Pt6Ga8Si (R-3, No. 148), neutral Ga monovacancy (V_{Ga}) (6-fold site), 30-atom simulation cell / HSEsol / density of states within about 0.4 eV of the Fermi energy: 0.176 states/eV per atom